First-principles data

* Al<sub>3</sub>BaLiN<sub>4</sub> (P-1, No. 2): an estimate of Ce³⁺'s light (r2SCAN+U ΔSCF and a learned potential's force constants, scaled to measurement) estimated energy of Ce³⁺'s 5d-4f emission 2.21 eV
* (11-6)-oriented K<sub>2</sub>S<sub>3</sub>Sc<sub>6</sub>Se<sub>6</sub> surface (P2/m, No. 10): DFT (r2SCAN) work function 3.2 eV
* (10-14)-oriented CaN<sub>2</sub>Ta surface (R-3m, No. 166), sites: 2: the study of adsorption in the RPA (on RPBE's orbitals and structures) energy of CO on one atom less that at its best other site, in the RPA 0.29 eV
* CrNb<sub>5</sub>Se<sub>8</sub> (Pm, No. 6): DFT (r2SCAN) shear modulus 41 GPa, Young's modulus 102 GPa
* Ru<sub>4</sub>SiSnTi<sub>2</sub> (I4<sub>1</sub>/amd, No. 141): hybrid DFT (HSE06) computed band gap 0.8 eV
* PuO<sub>2</sub>(SO<sub>4</sub>) (plutonyl sulfate) (C2/m, No. 12): r2SCAN+rVV10 density 5.25 g/cm³, energy above competing phases 6 meV/atom, cohesive energy 5.10 eV/atom
* (111)-oriented LiPt<sub>4</sub>Sn<sub>7</sub> surface (P-43m, No. 215): DFT (r2SCAN) surface energy 0.6 J/m2
* (01-12)-oriented IrN<sub>8</sub>Ni<sub>3</sub>Se<sub>8</sub>Zr<sub>8</sub> surface (R-3m, No. 166): DFT (r2SCAN) surface energy 0.8 J/m2
* SrCu2Si (Pmmn), (001) surface: DFT (r2SCAN) surface energy 0.8 J/m2
* (102)-oriented Cl<sub>7</sub>TlY<sub>2</sub> surface (P2<sub>1</sub>/c, No. 14): r2SCAN+rVV10 surface energy 0.3 J/m2
* (10-14)-oriented Li<sub>2</sub>MgSe<sub>4</sub>Sn<sub>2</sub> surface (R3m, No. 160): r2SCAN+rVV10 surface energy 0.4 J/m2
* Hf<sub>2</sub>HgLuN<sub>2</sub> (P6<sub>3</sub>/mmc, No. 194), neutral nitrogen vacancy defect: DFT (r2SCAN) change of the net moment by a vacancy 0.00 μB
* (001)-oriented Nb<sub>3</sub>Se<sub>2</sub> surface (I4/mmm, No. 139): r2SCAN+rVV10 surface energy 0.2 J/m2
* Cr<sub>22</sub>KS<sub>36</sub> (P-1, No. 2): r2SCAN+U formation energy -0.8 eV/atom
* Li<sub>3</sub>O<sub>12</sub>V<sub>4</sub> (P-1, No. 2): r2SCAN+rVV10 volume 10 Å³/atom
* manganese carbide (Mn2C) (Pnnm, No. 58): DFT (r2SCAN) density 6.39 g/cm³, energy above competing phases -14 meV/atom, cohesive energy 4.77 eV/atom, states at Fermi level 0.45 per eV per atom
* CaSiTeO6 (P312): r2SCAN+rVV10 density 4.60 g/cm³, energy above competing phases -4 meV/atom, cohesive energy 5.33 eV/atom
* Au<sub>2</sub>Sn<sub>2</sub>Tl (I4/mmm, No. 139): r2SCAN+rVV10 magnetic moment 0.0 μB/atom
* (110)-oriented PdPt<sub>2</sub>Si surface (Pnma, No. 62): DFT (r2SCAN) work function 5.3 eV
* LuN<sub>4</sub>Zr<sub>3</sub> (Pm-3m, No. 221): DFT (r2SCAN) volume 12 Å³/atom
* Ba<sub>3</sub>Sn<sub>2</sub>Te<sub>6</sub> (R-3c, No. 167): hybrid DFT (HSE06) formation energy -1.2 eV/atom
* (210)-oriented MnPV surface (Pnma, No. 62): RPBE adsorption energy of N by RPBE -1.05 eV
* BNbW<sub>2</sub> (P4<sub>2</sub>/n, No. 86): DFT (r2SCAN) magnetic moment 0.0 μB/atom
* Fe<sub>2</sub>O<sub>16</sub>Se<sub>4</sub>Zn (P-1, No. 2): r2SCAN+U computed least direct gap 2.61 eV
* (001)-oriented Ba<sub>32</sub>Ga<sub>12</sub>O surface (P-1, No. 2): RPBE (remark: on (001), next to Ba and Ga, at a higher saddle than the lowest, with the bond at 2.10 Å) transition-state energy for splitting N2 in RPBE 0.16 eV
* isomertieite (As<sub>2</sub>Pd<sub>11</sub>Sb<sub>2</sub>): DFT (r2SCAN) shear modulus 44 GPa, Young's modulus 120 GPa
* quaternary Heusler AlCoFeTi: hybrid DFT (HSE06) computed band gap 1.4 eV
* Ge<sub>2</sub>Rh<sub>3</sub>Sc (Imma, No. 74), interstitial helium atom: DFT (LDA) binding energy of one added He atom -1.02 eV, volume that one added He atom takes up 2.1 Å³, change of the cell's net moment with one He atom added 0.00 μB
* GaCH<sub>3</sub>Te (P3m1, No. 156): r2SCAN+rVV10 density 3.72 g/cm³, energy above competing phases 63 meV/atom, cohesive energy 3.60 eV/atom
* (100)-oriented rock-salt hafnium nitride surface: DFT (r2SCAN) (remark: on (100), next to Hf) barrier to splitting gaseous H2 in r2SCAN 0.13 eV, barrier to splitting adsorbed H2 in r2SCAN 0.27 eV, transition-state energy for splitting H2 in r2SCAN 0.13 eV, energy of H2's fragments side by side in r2SCAN -0.82 eV
* FGdO<sub>15</sub>Zr<sub>7</sub> (P1, No. 1): PBE0 (remark: the magnetic order is undecided) largest atomic moment 6.85 μB, magnetisation 0.28 T, lead of parallel spins over the best other order 0.0 meV per magnetic atom
* Ge31ReTe8Se24 (R3m, No. 160): r2SCAN+rVV10 density 5.74 g/cm³, energy above competing phases 120 meV/atom, cohesive energy 3.50 eV/atom, states at Fermi level 0.02 per eV per atom